## BiCuO2 (space group P21/m)
r²SCAN+U results
theoretical direct band gap: 1.86 eV

## TbCuTeS (space group P21/c)
HSE06 hybrid DFT results
remark: 4f levels left out
theoretical direct band gap: 1.13 eV
bandgap calculated with spin–orbit coupling (SOC): 1.00 eV

## BaSrCaH4Cl2 (space group I4mm, #107)
HSE06 hybrid DFT results
theoretical direct band gap: 4.04 eV
bandgap calculated with spin–orbit coupling (SOC): 3.46 eV

## ZnSb2O4 (space group P42/mbc)
HSE06 hybrid DFT results
theoretical direct band gap: 3.74 eV
bandgap calculated with spin–orbit coupling (SOC): 3.69 eV
D_calc: 5.60 g/cm3
ΔE vs. competing phases: 6 meV per atom

## BeSO4 (space group R32)
HSE06 hybrid DFT results
theoretical direct band gap: 8.39 eV

## Mg2AlO2(BO3) (space group Pbam, #55)
HSE06 hybrid DFT results
theoretical direct band gap: 7.30 eV

## sodium indium sulfide NaInS2 (space group R-3m, #166)
HSE06 hybrid DFT results
theoretical direct band gap: 3.04 eV

## Y2O2(SO4) (yttrium oxysulfate) (space group C2/c, #15)
HSE06 hybrid DFT results
theoretical direct band gap: 7.05 eV

## Sr2AlPN4 (space group I-4, #82)
HSE06 hybrid DFT results
theoretical direct band gap: 4.78 eV
bandgap calculated with spin–orbit coupling (SOC): 4.61 eV
D_calc: 4.52 g/cm3
ΔE vs. competing phases: 77 meV per atom

## Na8Au2Te5Cl30 (space group P-1, #2)
r²SCAN+rVV10 results
theoretical direct band gap: 2.08 eV

## Cu2SiSe3 (space group Cmc2_1, #36)
r²SCAN+rVV10 results
theoretical direct band gap: 1.02 eV

## potassium molybdenum oxide KMo2O4 (space group P-1, #2)
HSE06 hybrid DFT results
theoretical direct band gap: 1.55 eV